crystal	symmetry	case	functional	computed Eg (direct) [eV]
monoclinic PbBiO2F	P2_1/m, No. 11	ε_[001] = +0.75%, uniaxial	DD-r2SCANH	4.194
Y4Te3SeS3	C2	-	HSE06	2.247